crystal; theory; length of the breaking C-N bond in the transition state [Å]; abs(ν_imag) at the TS, rigid slab [cm-1]; net atomic Bader charges summed over the adsorbate in the transition state [e]; ZPE difference between transition state and initial state [eV]
dissociation of adsorbed HCN into adsorbed CH and N on Co(0001); rev-vdW-DF2; 1.89; 500; -1.10; -0.05
breakdown of CNH already adsorbed on Co/Si-terminated CoSi(100) into NH* and adsorbed C; rev-vdW-DF2; 2.09; 305; -1.82; -0.02
dissociation of adsorbed HCN into adsorbed CH and N on Rh(111); rev-vdW-DF2; 1.80; 388; -0.77; -0.05
loss of one N atom from adsorbed CH3N to the surface, forming CH3* and N*, on Si-terminated TiSi2 (C54) (111); rev-vdW-DF2; 2.02; 545; -1.80; -0.12